Computed values

Task: estimate the DFT (PBEsol) result for ordered CdTe0.5Se0.5 (space group Pmc2_1).
Answer: mixing enthalpy with respect to P63mc CdTe and P63mc CdSe 9.123 meV per atom

Q: What does DFT (PBEsol) give for ordered CdTe0.375Se0.625 (space group Cm)?
A: The mixing enthalpy with respect to P63mc CdTe and P63mc CdSe is 9.360 meV per atom.